Simulation summary

| Crystal | Space group | Theory | Average distance from the Cu site to its 12 nearest neighbors [angstrom] |
|---|---|---|---|
| CuCo2Ni3 | C2/m | GGA-PBEsol | 2.475 |